SrSbAs(100) (P21/m, #11), Sr termination above Sb by r2SCAN+rVV10 => outer atoms move out from slab middle (Sr) -0.38 Å
BaMn3(P2O7)2(010) (P21/c, #14), O (out of MnO3) termination above PO, O, MnO2 (out of MnO3) and O, from the bulk band edges by r2SCAN+U => electron affinity 3.42 eV
Zn1.5Ni0.5P2O7 (C2/m, #12), random alloy by r2SCAN+U => formation energy -2.23 eV/atom
Zr3Te2 (I4/mmm) by r2SCAN+rVV10 => formation energy -0.85 eV/atom
BaGe2S5 (Fd-3m), (100) surface, ending in S over 2 S (out of Ge2S2), half a plane of Ba, 2 Ge (out of Ge2S2) and 4 S by r2SCAN+rVV10 => surface energy 0.49 J/m2
titanite-type CaAlSiO4F, self-trapped electron by r2SCAN (remark: no self-trapped carrier was found) => trapping energy 0.00 eV
ordered Hf0.5Zr0.5O2 (Pc, #7), Ti(Hf)–Y(Zr) complex, ordered mixed crystal by HSE06 (remark: the host may rearrange around Ti_Hf–Y_Zr(+1)) => net spin moment (charge +1) 2 μB
aluminum orthotantalate (C2/m, #12), Ta(Al) by r2SCAN with HSE06 band edges => zero phonon line (hole capture at charge +1) 4.30 eV, relaxation energy (hole capture at charge +1) 0.69 eV, mean phonon energy (hole capture at charge +1) 93 meV, lower bound on the Huang Rhys factor (hole capture at charge +1) 7.4, classical barrier to nonradiative capture (hole capture at charge +1) 4.75 eV, emission peak if radiative (hole capture at charge +1) 3.61 eV